Within rev-vdW-DF2, the reaction O3* → O2* + O* on Rh(111) precovered with 9.9 CO per nm² (1.01 nm² cell) is found to have a length of the breaking O-O bond at the TS of 1.51 Å, a modulus of the imaginary harmonic frequency of the transition structure on a rigid slab of 237 cm⁻¹, a net adsorbate charge at the transition state from Bader analysis of -0.69 e and a ZPVE correction to the forward barrier height of -0.02 eV.